First-principles data

Q: What does LDA give for SrCaNb₂O₆ (space group P4/mmm)?
A: The electronic density of states near the Fermi level (within about 0.2 eV) is 0.247 states/eV per atom.

Q: What does SevenNet-0 (machine-learned potential) give for Mg₂TaS₃ (space group P-3m1)?
A: The frequency of the lowest Γ-point optical mode (negative values denote imaginary frequencies) is 89.09 cm-1.